According to r2SCAN+rVV10, Pm-3m HfIr3(110) on Pmc21 ScAlN2(110) [wurtzite (10-10)] has a shortest distance across of 2.02 Å and an interface dipole of 1.64 eV.